Calculated properties

- YBiOS$_2$ in P4/nmm: r2SCAN+rVV10 max. phonon frequency 594 cm-1, maximum longitudinal phonon frequency at the Gamma point 575 cm-1, phonon band centre 214 cm-1, Debye temperature Θ$_D$ based on the mean phonon frequency ⟨ω⟩ 411 K, maximum phonon gap 26 cm-1, vibrational zero-point energy 39.8 meV/atom